Simulation summary

| Crystal | System | Method | Contribution of phosphorus 3p atomic orbitals to the molecular orbital holding the excess electron in the relaxed anion [%] | Contribution from outside the free atoms' occupied shells to the extra electron's orbital in the optimised anion [%] | Root-mean-square (RMS) radius of the orbital occupied by the extra electron in the geometry-optimized anion [angstrom] |
|---|---|---|---|---|---|
| gaseous P2 | name: diphosphorus | ωB97M-V//ωB97X-D3(BJ) | 96 | 4 | 2.1 |